Q: What does scalar-relativistic r²SCAN give for an isolated As⁰–Pt⁰ atom pair (lowest state found, impact parameter b = 0, vs. E$_{cm}$) (remark: not checked against measurements; lacks spin-orbit coupling, which matters here)?
A: The r$_{min}$ at 1 eV is 1.726 Å, the r$_{min}$ at 3 eV is 1.674 Å, the r$_{min}$ at 10 eV is 1.554 Å, the r$_{min}$ at 30 eV is 1.380 Å and the r$_{min}$ at 100 eV is 1.147 Å.

Q: What does scalar-relativistic MP2 give for an isolated Cl⁰–Ir⁰ atom pair (lowest state found, impact parameter b = 0, vs. E$_{cm}$) (remark: not checked against measurements)?
A: The r$_{min}$ at 300 eV is 0.833 Å, the r$_{min}$ at 1000 eV is 0.599 Å and the r$_{min}$ at 3000 eV is 0.423 Å.

Q: What does scalar-relativistic ωB97M-V give for an isolated Fe⁰–Sn⁰ atom pair (lowest state found, impact parameter b = 0, vs. E$_{cm}$) (remark: not checked against measurements)?
A: The r$_{min}$ at 1 eV is 1.959 Å, the r$_{min}$ at 3 eV is 1.839 Å, the r$_{min}$ at 10 eV is 1.629 Å, the r$_{min}$ at 30 eV is 1.385 Å, the r$_{min}$ at 100 eV is 1.106 Å and the r$_{min}$ at 300 eV is 0.852 Å.

Q: What does scalar-relativistic MP2 give for an isolated V⁰–Rb⁰ atom pair (lowest state found, impact parameter b = 0, vs. E$_{cm}$) (remark: not checked against measurements; less sure, as one determinant describes the pair poorly)?
A: The r$_{min}$ at 1 eV is 2.285 Å and the r$_{min}$ at 3 eV is 1.960 Å.

Q: What does scalar-relativistic ωB97M-V give for an isolated Ga⁰–Ta⁰ atom pair (lowest state found, impact parameter b = 0, vs. E$_{cm}$) (remark: not checked against measurements)?
A: The r$_{min}$ at 300 eV is 0.879 Å, the r$_{min}$ at 1000 eV is 0.658 Å and the r$_{min}$ at 3000 eV is 0.483 Å.

Q: What does scalar-relativistic LDA give for an isolated pair of neutral Ni and Ga atoms (lowest electronic state found, head-on collision, by centre-of-mass energy) (remark: not checked against measurements)?
A: The r$_{min}$ at 1 eV is 1.593 Å, the r$_{min}$ at 3 eV is 1.528 Å, the r$_{min}$ at 10 eV is 1.389 Å, the r$_{min}$ at 30 eV is 1.208 Å, the r$_{min}$ at 100 eV is 0.983 Å and the r$_{min}$ at 300 eV is 0.769 Å.

Q: What does scalar-relativistic r²SCAN give for an isolated Al⁰–Cs⁰ atom pair (lowest state found, impact parameter b = 0, vs. E$_{cm}$) (remark: not checked against measurements)?
A: The r$_{min}$ at 1000 eV is 0.554 Å and the r$_{min}$ at 3000 eV is 0.3707 Å.

Task: estimate the scalar-relativistic LDA result for an isolated pair of neutral Cd and Te atoms (lowest electronic state found, head-on collision, by centre-of-mass energy) (remark: not checked against measurements).
Answer: r$_{min}$ at 1000 eV 0.726 Å and r$_{min}$ at 3000 eV 0.525 Å

Q: What does scalar-relativistic CCSD(T) give for an isolated I⁰–W⁰ atom pair (lowest state found, impact parameter b = 0, vs. E$_{cm}$) (remark: not checked against measurements)?
A: The r$_{min}$ at 300 eV is 1.008 Å and the r$_{min}$ at 1000 eV is 0.752 Å.

Q: What does scalar-relativistic CCSD(T) give for an isolated pair of neutral In and Pt atoms (lowest electronic state found, head-on collision, by centre-of-mass energy) (remark: not checked against measurements; lacks spin-orbit coupling, which matters here)?
A: The r$_{min}$ at 1 eV is 1.927 Å, the r$_{min}$ at 3 eV is 1.860 Å, the r$_{min}$ at 10 eV is 1.713 Å, the r$_{min}$ at 30 eV is 1.517 Å, the r$_{min}$ at 100 eV is 1.256 Å and the r$_{min}$ at 300 eV is 1.004 Å.

Task: estimate the scalar-relativistic CCSD(T) result for an isolated C⁰–Bi⁰ atom pair (lowest state found, impact parameter b = 0, vs. E$_{cm}$) (remark: not checked against measurements).
Answer: r$_{min}$ at 300 eV 0.686 Å, r$_{min}$ at 1000 eV 0.469 Å and r$_{min}$ at 3000 eV 0.3094 Å

Task: estimate the scalar-relativistic ωB97M-V result for an isolated F⁰–S⁰ atom pair (lowest state found, impact parameter b = 0, vs. E$_{cm}$) (remark: not checked against measurements).
Answer: r$_{min}$ at 1 eV 1.225 Å, r$_{min}$ at 3 eV 1.179 Å, r$_{min}$ at 10 eV 1.076 Å, r$_{min}$ at 30 eV 0.934 Å, r$_{min}$ at 100 eV 0.746 Å and r$_{min}$ at 300 eV 0.554 Å